Compound  Theory  Remark  Energy change on moving the defect from bulk TaN to the boundary (negative if energetically favourable) [eV]
diffusion of the pair of substitutional Al and a vacancy on Ta sites along the (10-13) twin boundary in WC-type TaN  PBEsol  not checked against measurements; not relaxed in its magnetic state  -2.91